Task: estimate the r2SCAN result for Rh on Ru's site in amorphous Ru70Ta30 (mean over sites) (remark: a learned potential made the glass).
Answer: q_Bader(Rh) -0.65 e, volume enclosed by the zero-flux surfaces around Rh 15.5 Å3, Rh magmom 0.0 μB and distance from Rh to its nearest neighbor 2.52 angstrom

Q: What does r²SCAN ΔSCF on r²SCAN+rVV10 geometries give for a surface O atom (bonded to Ir, and to C of the adsorbate; 0.8 Å above the adsorbate-free surface's top heavy atom) beside reacted pyridine (split into C5H4N (on Ir and O) and H (on Ir)) on p(2×2)-O/Ir(111) (0.25 ML, fcc hollow) (coverage 0.98 per nm²) (remark: its lab check passed, but had no case like this; other products may be lower)?
A: The binding energy of the O 1s photoemission line (zero at the Fermi level, calibrated using one measured line) is 530.73 eV.

Task: estimate the PBE0-D3(BJ) result for the gas-phase reaction TeH(NHtBu) → Te + tBuNH2.
Answer: absolute wavenumber of the transition state's imaginary normal mode 1493 cm⁻¹, breaking Te-H bond length in the transition state 1.746 angstrom, breaking Te-N bond length in the transition state 2.173 angstrom and d(N-H) of the forming bond in the transition state 1.506 angstrom

Q: What does r2SCAN give for a freestanding 1.27-nm-thick (111)-oriented thin film of cobalt silicide CoSi (P2₁3) (20 atomic layers, unlike faces with the top one Co-terminated and cut 0.71 Å above the next Si layer) (remark: magnetic here, unlike the bulk, perhaps spuriously; functionals differ widely on its moments)?
A: The Fermi-level DOS per atom is 0.149 states/(eV atom).

Task: estimate the r²SCAN-D4/SMD//B3LYP-D4 result for the aqueous cleavage of the Si-O bond of Si(OH)-O at a corner of the cage Si4O6, whose other corners bear H (a cluster model of SiO2) by OH⁻ (3 further explicit waters, etchant at 1 mol/L, associative path) (remark: this method missed its lab check).
Answer: reactant-complex free energy at 25 °C, referenced to the free reactants -37.2 kJ mol⁻¹, ΔG‡(TS1) relative to separated reactants (Si–O formation + 2 H transfers, 25 °C) 23.0 kJ mol⁻¹, ΔG(INT) vs. separated reactants (adduct, 25 °C) -25.5 kJ mol⁻¹, Gibbs energy of the Si–O cleavage transition state (TS2) at 25 °C measured from the reactants at infinite separation -18.9 kJ mol⁻¹ and G_rel of the product complex (25 °C, reference: infinitely separated reactants) -103.7 kJ mol⁻¹

Q: What does rev-vdW-DF2 give for CH₂CHCH(a) → CHCHCH(a) + H(a) on the Al-terminated (100) face of RuAl?
A: The C-H bond length in the transition state (breaking bond) is 1.87 angstrom, the modulus of the imaginary harmonic frequency of the transition structure on a rigid slab is 761 cm⁻¹, the net Bader charge of the adsorbate at the transition state is -2.27 e and the ZPE correction to the forward barrier is -0.17 eV.

Q: What does transition-state theory on ωB97M-V//r²SCAN+rVV10 give for the reaction N-H* + SiMe2(C2H4CF3)(NMe2) → N-SiMe2(C2H4CF3)* + HNMe2 (SiMe2(C2H4CF3)(NMe2) = (dimethylamino)dimethyl(3,3,3-trifluoropropyl)silane) on amorphous Si₃N₄ with 4.3×10¹⁴ cm⁻² NH₂ and 4.3×10¹⁴ cm⁻² NH (1.16 nm² cell, gas at 10 Pa) (remark: not checked against measurements; its edge-sharing tetrahedra may be unusually reactive; one patch of a glass that a learned potential made; the slab has a lower form)?
A: The E_a for desorption of the gaseous product (Arrhenius, 250 °C) is 0.34 eV and the log10 of the rate coefficient for desorption of the gaseous product in s⁻¹ at 250 °C is 12.8.

Q: What does r²SCAN on r²SCAN+rVV10 geometries give for the reaction Si-N + H2O → Si-OH + H-N of one molecule with one Si-N bond in glassy Si₂N₂O (at one 1.75 Å bond picked as typical, with the attacked Si bonded to 4 N, and the leaving N to 3 Si at angles of 90° and 151° to the bond) (remark: not checked against measurements; a learned potential made the glass; other bonds change too)?
A: The pre-reaction complex (PRC) formation energy from the free gas molecule and the empty glass host is 0.30 eV.